DFT results

| formula | symmetry | case | method | result |
|---|---|---|---|---|
| hexagonal Ba₃InN₃ | P6₃/m, #176 | - | DFT (r2SCAN) | atomic volume 24 Å³/atom |
| orthorhombic GaAsSe | Pbam, #55 | - | hybrid DFT (HSE06) | calculated band gap 2.0 eV |
| LaSiTe3 | R-3 | - | r2SCAN+rVV10 | calculated smallest direct band-gap energy Eg,dir 1.39 eV |
| orthorhombic K₂Ag(HF₂)I₂ | C222₁, #20 | (150) slab | r2SCAN+rVV10 | E_surf 0.2 J m-2 |